At the r2SCAN level, KNbS2 (0001) (space group P63/mmc) (remark: may be polar) shows a surface energy σ of 1.2 J/m^2. According to r2SCAN, CeV4O12 (111) (space group P4/nbm) has a surface energy σ of 0.4 J/m^2. According to r2SCAN+rVV10, BiV3O9 (100) (space group C2/c) has a surface energy σ of 0.5 J/m^2. At the r2SCAN level, orthorhombic Cu8GeS6 (100) (remark: may be polar) shows a surface energy σ of 0.3 J/m^2.